Simulation summary

Within HSE06 on r2SCAN geometries, an O atom (bonded to 2 Ga and 1 Zn; 3.45 Å from the defect) at interstitial H (charge +1; as a hydroxyl; nearest metals Ga at 2.3 Å, Zn at 2.5 Å, Zn at 2.5 Å, Ga at 2.9 Å and Ga at 3.1 Å) in amorphous Ga-Zn oxide (Ga:Zn = 2:1) (remark: such values missed their lab check; a learned potential made the glass) is found to have an oxygen-17 quadrupolar coupling C_Q of 5.52 MHz. The recoil ejection of GaCl from the surface of rearranged amorphous InGaZnO4 with OH, then modified by adding 1.7 HCl per nm² (kick along the outward normal to the group GaCl as a whole, which has 3 Ga-O bonds to the surface and whose Ga lies 1.71 Å below the highest atom, 1.16 nm² cell at 0 K, one trajectory after a recoil of 9.045 eV, the departing fragment being the kicked atoms with any ligands that hung on them, less any that have broken away) was studied in r2SCAN molecular dynamics (remark: may be off, as the trajectory didn't conserve energy well; a learned potential made the glass), where its rise of the departing fragment at a time of 13.3 fs equals 0.53 Å, its rise of the departing fragment at a time of 26.8 fs equals 1.00 Å, its rise of the departing fragment at a time of 44.8 fs equals 1.51 Å, its rise of the departing fragment at a time of 68.8 fs equals 2.02 Å, its rise of the departing fragment at a time of 100.3 fs equals 2.51 Å and its rise of the departing fragment at a time of 139.3 fs equals 3.02 Å. Within LC-ωPBE-D3(BJ)/SMD//B3LYP-D4, aqueous Si-N acid hydrolysis of Si(NH2)2(OH)-NH2 (SiN cluster model) with H3O⁺ (3 further explicit waters, etchant at 1 mol/L, associative path) (remark: this method missed its lab check) is found to have a relative free energy at 25 °C of the adduct formed as the second intermediate, with the sum of the isolated reactants set to zero of -3.8 kJ/mol, a G(INT3, adduct) − G(separated reactants) at 25 °C of -85.7 kJ/mol and a Gibbs free energy of the fourth transition state (Si-N bond cleavage) relative to the separated reactants at 25 °C of -47.0 kJ/mol. Within PW6B95-D3(BJ)//ωB97X-D3(BJ), the RhCl3···HN(CH3)2 reactant complex on the gas-phase protonolysis pathway to Rh(N(CH3)2)Cl2 + HCl (singlet) (remark: not checked against measurements; a ground state's spin is unsure) is found to have a H_rel (298 K, separated reactants as zero) of -174.5 kJ/mol.